Simulation summary

Task: estimate the PBEsol ΔSCF on r2SCAN+rVV10 geometries result for a Sb atom (in C2H6OSSb; bonded to O and S, and to O of the surface) of the adsorbed product of the step O-Sb(OEt)2* + H2S → O-Sb(OEt)(SH)* + EtOH (earlier: Sb(OEt)3 binds at O-H and loses OEt as EtOH) on low-cristobalite SiO2 (101) facet terminated by single silanols at 4.9/nm² (adsorption density 0.61 nm⁻²) (remark: not checked against measurements; the product may have lower forms; less sure, as electrons probably drifted into a level that the hole pulls down).
Answer: core-level Sb 3d5/2 binding-energy shift (relative to Sb bonded to 3 O in gaseous Sb(OEt)3) 0.30 eV